## Ir(001)/PbTiO₃(001)/SrRuO₃(001) capacitor, listed top to bottom, with SrO-ended SrRuO₃ and tetragonal P4mm PbTiO₃, in short circuit, 17 cation planes thick, ending in TiO2, cubic perovskite SrRuO3 and fcc Ir strained to fit the film, abrupt single-domain model, polarized away from the top interface, reached by spontaneous reversal from the opposite polarity, planes counted from the interface that the polarization points away from
r2SCAN+rVV10 results
remark: not checked against measurements
cation–anion polar displacement along the film normal in cation plane 1: 0.23 angstrom
cation–anion polar displacement along the film normal in cation plane 2: 0.36 angstrom
cation–anion polar displacement along the film normal in cation plane 3: 0.28 angstrom
cation–anion polar displacement along the film normal in cation plane 4: 0.36 angstrom
cation–anion polar displacement along the film normal in cation plane 5: 0.28 angstrom
cation–anion polar displacement along the film normal in cation plane 6: 0.36 angstrom

## a shorted capacitor of polar (Pca21) HfO2 (111) between Ru(0001) electrodes, 6 cation planes thick, hcp Ru strained to fit the film, abrupt single-domain model, polarization counted from cubic fluorite, with 1 O added for each outermost cation at its top interface, polarized toward the top interface, planes counted from the interface that the polarization points away from
r2SCAN+rVV10 results
remark: not checked against measurements
cation–anion polar displacement along the film normal in cation plane 1: 0.18 angstrom
cation–anion polar displacement along the film normal in cation plane 2: 0.21 angstrom
cation–anion polar displacement along the film normal in cation plane 3: 0.20 angstrom
cation–anion polar displacement along the film normal in cation plane 4: 0.20 angstrom
cation–anion polar displacement along the film normal in cation plane 5: 0.19 angstrom
cation–anion polar displacement along the film normal in cation plane 6: 0.20 angstrom

## wurtzite Al₀.₇₅Y₀.₂₅N(0001) film sandwiched between Ta-terminated TaC(111) electrodes under short-circuit conditions, 8-cation-layer monodomain film, minority cations ordered in zigzag chains, sharp interfaces, NaCl-type TaC electrodes strained to the film lattice, layer index increasing in the direction of the polarization
r2SCAN+rVV10 results
remark: not checked against measurements; the electrode is strained by up to 6.2%
cation–anion polar displacement along the film normal in cation plane 1: 0.56 angstrom
cation–anion polar displacement along the film normal in cation plane 2: 0.58 angstrom
cation–anion polar displacement along the film normal in cation plane 3: 0.57 angstrom
cation–anion polar displacement along the film normal in cation plane 4: 0.57 angstrom
cation–anion polar displacement along the film normal in cation plane 5: 0.57 angstrom
cation–anion polar displacement along the film normal in cation plane 6: 0.58 angstrom

## (0001)-oriented wurtzite-type AlN between Ru(0001) electrodes at zero bias, 8 cation planes thick, hcp Ru strained to fit the film, abrupt single-domain model, with 1/3 N removed for each outermost cation at its top interface, polarized toward the top interface, planes counted from the interface that the polarization points away from
r2SCAN+rVV10 results
remark: not checked against measurements
cation–anion polar displacement along the film normal in cation plane 1: 0.52 angstrom
cation–anion polar displacement along the film normal in cation plane 2: 0.54 angstrom
cation–anion polar displacement along the film normal in cation plane 3: 0.55 angstrom
cation–anion polar displacement along the film normal in cation plane 4: 0.55 angstrom
cation–anion polar displacement along the film normal in cation plane 5: 0.55 angstrom
cation–anion polar displacement along the film normal in cation plane 6: 0.55 angstrom

## wurtzite Al₀.₆₇Sc₀.₃₃N(0001) capacitor with short-circuited Mo(110) electrodes, 8 cation planes thick, ordered alloy with zigzag chains of the rarer cation, bcc Mo strained to fit the film, abrupt single-domain model, polarized from bottom to top, with one N vacancy in the layer of cation plane 4 from the bottom, one per 83 Å², neutral cell, planes counted from the interface that the polarization points away from
r2SCAN+rVV10 results
remark: not checked against measurements
cation–anion polar displacement along the film normal in cation plane 1: 0.50 angstrom
cation–anion polar displacement along the film normal in cation plane 2: 0.47 angstrom
cation–anion polar displacement along the film normal in cation plane 3: 0.46 angstrom
cation–anion polar displacement along the film normal in cation plane 4: 0.51 angstrom
cation–anion polar displacement along the film normal in cation plane 5: 0.54 angstrom
cation–anion polar displacement along the film normal in cation plane 6: 0.54 angstrom

## short-circuited TiN(111)/Hf₀.₅Zr₀.₅O₂(001)/TiN(111) capacitor with a polar Pca2_1 film and N-terminated electrodes, 8 cation planes thick, ordered alloy, rock-salt TiN strained to fit the film, abrupt single-domain model, polarization counted from cubic fluorite, with 1 O added for each outermost cation at its top interface, polarized away from the top interface, planes counted from the interface that the polarization points away from
r2SCAN+rVV10 results
remark: not checked against measurements; an electrode reconstructed
cation–anion polar displacement along the film normal in cation plane 1: 0.45 angstrom
cation–anion polar displacement along the film normal in cation plane 2: 0.30 angstrom
cation–anion polar displacement along the film normal in cation plane 3: 0.31 angstrom
cation–anion polar displacement along the film normal in cation plane 4: 0.31 angstrom
cation–anion polar displacement along the film normal in cation plane 5: 0.32 angstrom
cation–anion polar displacement along the film normal in cation plane 6: 0.33 angstrom

## tetragonal (P4mm) PbTiO₃(001) sandwiched between RuO₂-terminated SrRuO₃(001) electrodes under short-circuit conditions, 17 cation planes thick, PbO-terminated, cubic perovskite SrRuO₃ electrodes strained to the film, abrupt single-domain model, with Ca replacing all outermost cations at the top interface, P pointing away from the top interface, planes counted from the top interface
r2SCAN+rVV10 results
remark: not checked against measurements
cation–anion polar displacement along the film normal in cation plane 1: 0.35 angstrom
cation–anion polar displacement along the film normal in cation plane 2: 0.23 angstrom
cation–anion polar displacement along the film normal in cation plane 3: 0.29 angstrom
cation–anion polar displacement along the film normal in cation plane 4: 0.22 angstrom
cation–anion polar displacement along the film normal in cation plane 5: 0.28 angstrom
cation–anion polar displacement along the film normal in cation plane 6: 0.23 angstrom